r2SCAN+rVV10 predicts that one CO2 molecule in amorphous carbon-doped silicon oxide (SiCOH) with a methyl/Si molar ratio of two thirds (represented by Si27C18O45H54) (site of lowest insertion energy in one supercell, nearest atom of the unperturbed glass 2.6 Å from its center, tightest contact O–H 2.51 Å) (remark: not checked against measurements; the glass is a bond-switching model) has an incorporation energy E_inc (free-gas reference, negative means bound) of -0.32 eV and a zero-point vibrational energy (ZPVE) correction to the solution energy of 0.03 eV.
r2SCAN+rVV10 on r2SCAN geometries predicts that an isolated Ru atom dissolved interstitially in an amorphous Si-rich SiN:H dielectric (H atomic fraction 13%) (q = +4, EF = Eg/2 above the VBM, average of the lowest-energy sites of all cells) (remark: not checked against measurements; the glass is a bond-switching model) has an incorporation energy with respect to bulk Ru of 6.51 eV and a solution energy relative to an isolated Ru atom of -0.16 eV.
r2SCAN+rVV10 on r2SCAN geometries predicts that one additional Cu atom in a low-density amorphous SiO2 network (q = +1, EF = Eg/2 above the VBM, average of the lowest-energy sites of all cells) (remark: not checked against measurements; the glass is a bond-switching model) has an incorporation energy with respect to bulk Cu of 2.06 eV and a solution energy relative to an isolated Cu atom of -2.08 eV.
PBEsol on rescaled r2SCAN geometries gives H at a vacancy trap on the Ni sublattice of orthorhombic NiSi (space group #62) (H adjacent to 1 Ni and 1 Si, including the cost of creating the Ni vacancy, relative to gas-phase H2 and pure nickel) (remark: not checked against measurements) an E_sol (no ZPE) of 2.58 eV and a solution energy including r2SCAN zero-point energy of 2.63 eV.
PBEsol on r2SCAN geometries predicts that a tantalum-for-aluminum substitution in cubic NiAl (space group #221) (remark: not checked against measurements) has a solution energy of Ta relative to bulk Ta and bulk Al of 1.31 eV.
DFT-r2SCAN gives Ag on Ti's site in Ti (space group P63/mmc) (remark: not checked against measurements) an E_sol(Ag) vs. bulk Ag of 0.33 eV.
RPBE on r2SCAN geometries gives a cobalt-for-titanium substitution in tetragonal TiAl3 (space group #139) (remark: not checked against measurements) a solution energy of Co relative to bulk Co and bulk Ti of 1.25 eV.
DFT-r2SCAN predicts that O trapped at a vacancy of Si in TiSi2 (space group Cmcm) (the lowest of the inequivalent Si sites, O next to 1 Si and 2 Ti, including the vacancy's formation, O taken from O2 gas, removed Si referred to the pure element) (remark: not checked against measurements) has an E_sol (no ZPE) of -1.17 eV and a zero-point-corrected energy of solution ΔE_sol of -1.15 eV.